{"formula": "Sr2PN3", "sg": "No. 64", "xc": "r2SCAN", "a-axis hole effective mass [m0]": 0.75, "hole effective mass along the b axis [m0]": 1.4, "hole mass parallel to the c-axis [m0]": 2.3}
{"formula": "C4H6AgN3", "sg": "No. 33", "xc": "r2SCAN+rVV10", "hole mass parallel to the c-axis [m0]": 1.2, "hole effective mass along the b axis [m0]": 2.4, "a-axis hole effective mass [m0]": 4.4}
{"formula": "Tl3YCl6", "sg": "No. 5", "xc": "r2SCAN+rVV10", "mh* (18° from a) [m0]": 1.9, "hole effective mass along the b axis [m0]": 2.4, "mh* (18° from c*) [m0]": 5.8}
{"formula": "SrZnOTe", "sg": "No. 36", "xc": "r2SCAN", "a-axis hole effective mass [m0]": 0.19, "hole effective mass along the b axis [m0]": 1.6, "hole mass parallel to the c-axis [m0]": 2.0}